Simulation summary

| Compound | Symmetry | Functional | Result |
|---|---|---|---|
| Ba₅Sb₄ | Cmce | HSE06 hybrid DFT | theoretical minimum direct band gap 1.15 eV |
| monoclinic AlNbO4 | C2/m | G₀W₀@r2SCAN | offset of the lowest direct bandgap above the fundamental bandgap in one-shot GW before excitonic corrections 0.21 eV |
| AlMn₅ | P4/mmm | r2SCAN meta-GGA | mass per unit volume 5.96 g/cm^3; energy above the lowest-energy combination of other phases 38 meV atom⁻¹; cohesive energy of the solid 3.38 eV atom⁻¹; electronic DOS g(EF) 0.67 per eV per atom |
| FeK₃O₃ | C2/m | r2SCAN+U, by a search for non-collinear orders | total magnetic moment allowing for noncollinear order 0.00 μB per formula unit |